DFT results

According to rev-vdW-DF2, Hf$_3$SSe$_3$Te$_2$ in #8 has a volume of 26.3 Å³ per atom.